crystal, system, method, remark, result
clean ruthenium (0001) surface, "inhibitor layer of 1-hexene (bound by BuCHCH2 → C6H11* + ½ H2), 1.57 nm² surface unit cell", RPBE//r²SCAN+rVV10, r2SCAN+rVV10 missed its lab check on layers' densities and losses; the full layer's count is a toss-up, saturation coverage (until sites run out or further molecules gain over 1.6 eV less than the first) 4.4 molecules per nm²
bare TiN(100) surface, "inhibitor layer of trimethoxy(phenyl)silane (bound by SiPh(OMe)3 → SiC8H11O2* + CH3O*), 1.78 nm² surface unit cell", r²SCAN+rVV10, this method missed its lab check on layers' densities and losses; the full layer's count is a toss-up, saturation coverage (until sites run out or further molecules gain over 0.5 eV less than the first) 1.7 molecules per nm²
bare Cu(111), "inhibitor layer of 1,2,4-triazole (bound by triazole → C2H2N3* + ½ H2), 1.48 nm² cell", RPBE//r²SCAN+rVV10, r2SCAN+rVV10 missed its lab check on layers' densities and losses, saturation coverage (until sites run out or further molecules gain over 0.5 eV less than the first) 4.7 molecules per nm²
"disordered RuO₂ layer on Ru(0001), with 3.8 OH per nm² (a model of ruthenium's native oxide)", "inhibitor layer of (dimethylamino)trimethylsilane (bound by SiMe3(NMe2) + H* → SiC3H9* + C2H7N), 1.57 nm² surface unit cell", RPBE//r²SCAN+rVV10, r2SCAN+rVV10 missed its lab check on layers' densities and losses; its electronic state is in doubt; one patch of a glass that a learned potential made, saturation coverage (until sites run out or further molecules gain over 0.7 eV less than the first) 2.5 molecules per nm²
amorphous Al₂O₃ with 7.2 OH per 100 Å² of surface, "inhibitor layer of 2,2,6,6-tetramethyl-3,5-heptanedione (enol) (bound by Hthd + OH* → C11H19O2* + H2O), 1.11 nm² surface unit cell", optB88-vdW//r²SCAN+rVV10, r2SCAN+rVV10 missed its lab check on layers' densities and losses; one patch of a glass that a learned potential made; the slab has a lower form, saturation coverage (until sites run out or further molecules gain over 1.0 eV less than the first) 1.8 molecules per nm²
amorphous SiO₂ with 4.1 OH per 100 Å² of surface, "inhibitor layer of dichlorodimethylsilane (bound by SiMe2Cl2 + H* → SiC2H6Cl* + HCl), 1.45 nm² surface unit cell", ωB97M-V//r²SCAN+rVV10, r2SCAN+rVV10 missed its lab check on layers' densities and losses; one patch of a glass that a learned potential made; the slab has a lower form; this layer may not form, saturation coverage (until sites run out or further molecules gain over 0.7 eV less than the first) 3.4 molecules per nm²
bare TiSi₂(001) in the C54 phase, "inhibitor layer of (dimethylamino)trimethylsilane (bound by SiMe3(NMe2) → SiC3H9* + C2H6N*), 1.57 nm² surface unit cell", rev-vdW-DF2//r²SCAN+rVV10, r2SCAN+rVV10 missed its lab check on layers' densities and losses; its electronic state is in doubt; the slab has a lower form, saturation coverage (until sites run out or further molecules gain over 0.5 eV less than the first) 1.3 molecules per nm²
a-Si₃N₄ surface bearing 4.3 NH₂ groups and 4.3 NH groups per nm², "inhibitor layer of butyltrihydroxysilane (bound by Si(nBu)(OH)3 + NH2* → SiC4H11O3* + NH3), 1.16 nm² surface unit cell", r²SCAN+rVV10, this method missed its lab check on layers' densities and losses; one patch of a glass that a learned potential made; the slab has a lower form, saturation coverage (until sites run out or further molecules gain over 0.5 eV less than the first) 3.4 molecules per nm²
amorphous HfO₂ with 6.7 OH per 100 Å² of surface, "inhibitor layer of (tert-butyl)(dimethylamino)dimethylsilane (bound by SiMe2(tBu)(NMe2) + H* → SiC6H15* + C2H7N), 1.19 nm² surface unit cell", ωB97M-V//r²SCAN+rVV10, r2SCAN+rVV10 missed its lab check on layers' densities and losses; one patch of a glass that a learned potential made; this layer may not form, saturation coverage (until sites run out or further molecules gain over 0.5 eV less than the first) 1.7 molecules per nm²
clean tungsten (110) surface, "inhibitor layer of acetone (bound by acetone → C3H5O* + ½ H2), 1.48 nm² surface unit cell", optB88-vdW//r²SCAN+rVV10, r2SCAN+rVV10 missed its lab check on layers' densities and losses, saturation coverage (until sites run out or further molecules gain over 1.9 eV less than the first) 4.7 molecules per nm²
"hydroxylated monoclinic ZrO2(-111), with 4.5 bridging OH per nm²", "inhibitor layer of acetic acid (bound by AcOH + OH* → C2H3O2* + H2O), 1.33 nm² cell", ωB97M-V//r²SCAN+rVV10, r2SCAN+rVV10 missed its lab check on layers' densities and losses, saturation coverage (until sites run out or further molecules gain over 1.0 eV less than the first) 4.5 molecules per nm²
Cu2O(100) with 5.6 bridging OH per nm² (a model of copper's native oxide), "inhibitor layer of butylphosphonic acid (bound by BuPO3H2 + OH* → PC4H10O3* + H2O), 1.43 nm² cell", HSE06-D3(BJ)//r²SCAN+rVV10, r2SCAN+rVV10 missed its lab check on layers' densities and losses, saturation coverage (until sites run out or further molecules gain over 1.0 eV less than the first) 5.6 molecules per nm²
a-WO₃ surface (4.1 OH nm⁻²) representing the native oxide of tungsten, "inhibitor layer of acetic acid (bound by AcOH + OH* → C2H3O2* + H2O), 1.46 nm² surface unit cell", HSE06-D3(BJ)//r²SCAN+rVV10, r2SCAN+rVV10 missed its lab check on layers' densities and losses; another form might fill its gaps; one patch of a glass that a learned potential made, saturation coverage (until sites run out or further molecules gain over 0.5 eV less than the first) 2.7 molecules per nm²
clean molybdenum (110) surface, "inhibitor layer of phenol (bound by phenol → C6H5O* + ½ H2), 1.54 nm² surface unit cell", RPBE//r²SCAN+rVV10, r2SCAN+rVV10 missed its lab check on layers' densities and losses, saturation coverage (until sites run out or further molecules gain over 2.0 eV less than the first) 3.3 molecules per nm²
amorphous TiO2 with 4.1 OH per nm², "inhibitor layer of trimethoxy(propyl)silane (bound by Si(nPr)(OMe)3 + H* → SiC5H13O2* + CH4O), 1.46 nm² cell", optB88-vdW//r²SCAN+rVV10, r2SCAN+rVV10 missed its lab check on layers' densities and losses; one patch of a glass that a learned potential made; sensitive to the site, saturation coverage (until sites run out or further molecules gain over 0.8 eV less than the first) 2.7 molecules per nm²